ScGa2AlN4 (Pmm2, #25); PET-OMat-S (machine-learned potential); lowest zone-centre optic mode frequency (negative when imaginary) 133.7 cm^-1
HfIrCu (Cmcm); SevenNet-0 (machine-learned potential); lowest zone-centre optic mode frequency (negative when imaginary) 32.07 cm^-1
C4F6 (R-3m, #166), +1% isotropic strain within the (0001) plane; r2SCAN+D3(BJ); lowest zone-centre optic mode frequency (negative when imaginary) -44.43 cm^-1
Ag2PdO2 (Immm, #71), +1% isotropic strain within the (010) plane; r2SCAN; lowest zone-centre optic mode frequency (negative when imaginary) 35.16 cm^-1
Mg5OSe4 (Immm); PBEsol; lowest zone-centre optic mode frequency (negative when imaginary) -220.5 cm^-1
LaIrRhPt3 (Imma, #74); SevenNet-l3i5 (machine-learned potential); lowest zone-centre optic mode frequency (negative when imaginary) 36.58 cm^-1
RhNiAl2 (Fm-3m); MACE-MPA-0 (machine-learned potential); lowest zone-centre optic mode frequency (negative when imaginary) 157.6 cm^-1
Au2HgSiS2Se2 (Fmm2, #42); PBEsol; lowest zone-centre optic mode frequency (negative when imaginary) -27.85 cm^-1
GdAu2Mg (Fm-3m, #225); r2SCAN; lowest zone-centre optic mode frequency (negative when imaginary) 54.46 cm^-1
Sr3In3Ge2NbO14 (P321); MACE-MPA-0 (machine-learned potential); lowest zone-centre optic mode frequency (negative when imaginary) -59.66 cm^-1
HfTa2CrC4 (C2/m, #12); PBEsol; lowest zone-centre optic mode frequency (negative when imaginary) 112.7 cm^-1
BaSr2CaHf2Ti2O12 (R3m, #160); MACE-MPA-0 (machine-learned potential); lowest zone-centre optic mode frequency (negative when imaginary) -172.9 cm^-1
Sc4AuNi2Zn (R-3m, #166); PBEsol; lowest zone-centre optic mode frequency (negative when imaginary) 54.49 cm^-1
Sr2Co3Ag4 (Fmmm); MACE-MPA-0 (machine-learned potential) (remark: not the ground state); lowest zone-centre optic mode frequency (negative when imaginary) -39.63 cm^-1
C6H5ClN2 (P-1, #2); r2SCAN+D3(BJ); lowest zone-centre optic mode frequency (negative when imaginary) 42.79 cm^-1
Pb3Zn3S2Se4 (P-3m1, #164); SevenNet-l3i5 (machine-learned potential); lowest zone-centre optic mode frequency (negative when imaginary) -92.66 cm^-1